Pt2GaAl3(1 1 1) in #224 by PET-MAD, on structures that it relaxed and DFT didn't (remark: on (111), nearest to Al and Pt) => energy of H2's fragments side by side by a learned potential, which relaxed the structures -0.10 eV